Calculated properties

HSE06 (relaxed in HSE06) predicts that amorphous SnO2 containing an H_i defect (156-atom supercell, sample 4, E_F at the CBM, referenced to ½H2) (remark: a learned potential made the glass; the activation energy is too high, to judge by measurements on In-Ga-Zn oxides) has a lowest formation energy plus long-range migration barrier (charge +1) of -0.71 eV.

hybrid DFT (HSE06) predicts that interstitial H in amorphous In-Ga oxide (In:Ga = 1:1) (180-atom sample no. 7, Fermi level at the conduction band minimum, against ½H2) (remark: a learned potential made the glass; the activation energy is too high, to judge by measurements) has a lowest formation energy plus long-range migration barrier (charge +1) of 0.30 eV.

HISS predicts that interstitial H in amorphous In-Ga-Zn oxide (In:Ga:Zn = 10:1:1) (177-atom sample no. 4, Fermi level at the conduction band minimum, against ½H2) (remark: a learned potential made the glass; the activation energy is too high, to judge by measurements) has a lowest formation energy plus long-range migration barrier (charge +1) of 0.17 eV.

DD-PBE0 gives H_i in a-In-Ga-Zn-O (In:Ga:Zn = 4:1:1) (average over samples, Fermi energy at the conduction band bottom, with respect to ½H2) (remark: a learned potential made the glass; the activation energy is too high, to judge by measurements) a lowest formation energy plus long-range migration barrier (charge +1) of 0.24 eV.

hybrid DFT (HSE06) predicts that H interstitial in amorphous In-W-O (In:W = 14:1) (156-atom supercell, sample 2, E_F at the CBM, referenced to ½H2) (remark: a learned potential made the glass; the activation energy is too high, to judge by measurements on In-Ga-Zn oxides) has a lowest formation energy plus long-range migration barrier (charge +1) of -0.07 eV.

DFT (r2SCAN) predicts that interstitial H in amorphous InGaZnO4 (168-atom sample no. 4, Fermi level at the conduction band minimum, against ½H2) (remark: a learned potential made the glass; the activation energy is too high, to judge by measurements) has a lowest formation energy plus long-range migration barrier (charge +1) of 0.16 eV.

HSE06 (relaxed in HSE06) gives an O vacancy in amorphous In-Ga-Zn oxide (In:Ga:Zn = 1:3:2) (168-atom sample no. 3, Fermi level at the conduction band minimum, against ½O2) (remark: a learned potential made the glass; not checked against measurements) a lowest formation energy plus long-range migration barrier (charge +2) of 4.28 eV.

HSE06 (relaxed in HSE06) gives H interstitial in amorphous In-Ga-O (In:Ga = 1:2) (180-atom supercell, sample 6, E_F at the CBM, referenced to ½H2) (remark: a learned potential made the glass; the activation energy is too high, to judge by measurements) a lowest formation energy plus long-range migration barrier (charge +1) of 0.47 eV.

hybrid DFT (HSE06) gives H_i in a-In-Ga-Zn-O (In:Ga:Zn = 1:1:2) (162-atom supercell, sample 6, E_F at the CBM, referenced to ½H2) (remark: a learned potential made the glass; the activation energy is too high, to judge by measurements) a lowest formation energy plus long-range migration barrier (charge +1) of 0.19 eV.

HISS gives interstitial H in amorphous In2O3 (in cells of 150 atoms) (150-atom supercell, sample 6, E_F at the CBM, referenced to ½H2) (remark: a learned potential made the glass; the activation energy is too high, to judge by measurements on In-Ga-Zn oxides) a lowest formation energy plus long-range migration barrier (charge +1) of -0.02 eV.

HISS predicts that H_i in a-In-Ga-Zn-O (In:Ga:Zn = 1:3:6) (154-atom supercell, sample 7, E_F at the CBM, referenced to ½H2) (remark: a learned potential made the glass; the activation energy is too high, to judge by measurements) has a lowest formation energy plus long-range migration barrier (charge +1) of 0.95 eV.

HSE06 (relaxed in HSE06) predicts that H_i in a-In-Ga-Zn-O (In:Ga:Zn = 1:1:4) (156-atom supercell, sample 2, E_F at the CBM, referenced to ½H2) (remark: a learned potential made the glass; the activation energy is too high, to judge by measurements) has a lowest formation energy plus long-range migration barrier (charge +1) of 0.04 eV.

hybrid DFT (HSE06) predicts that H_i in a-In-Ga-Zn-O (In:Ga:Zn = 2:1:3) (162-atom supercell, sample 1, E_F at the CBM, referenced to ½H2) (remark: a learned potential made the glass; the activation energy is too high, to judge by measurements) has a lowest formation energy plus long-range migration barrier (charge +1) of -0.05 eV.

HSE06 (relaxed in HSE06) predicts that interstitial H in amorphous In-Ga-Sn-Zn oxide (In:Ga:Sn:Zn = 2:1:1:2) (145-atom sample no. 2, Fermi level at the conduction band minimum, against ½H2) (remark: a learned potential made the glass; the activation energy is too high, to judge by measurements on In-Ga-Zn oxides) has a lowest formation energy plus long-range migration barrier (charge +1) of 0.27 eV.

HISS gives H interstitial in amorphous In-Zn-O (In:Zn = 1:2) (156-atom supercell, sample 7, E_F at the CBM, referenced to ½H2) (remark: a learned potential made the glass; the activation energy is too high, to judge by measurements; corrected for the glass's own relaxation) a lowest formation energy plus long-range migration barrier (charge +1) of 0.05 eV.

HSE06 (relaxed in HSE06) predicts that H_i in a-In-Sn-Zn-O (In:Sn:Zn = 1:1:1) (150-atom supercell, sample 6, E_F at the CBM, referenced to ½H2) (remark: a learned potential made the glass; the activation energy is too high, to judge by measurements on In-Ga-Zn oxides) has a lowest formation energy plus long-range migration barrier (charge +1) of 0.11 eV.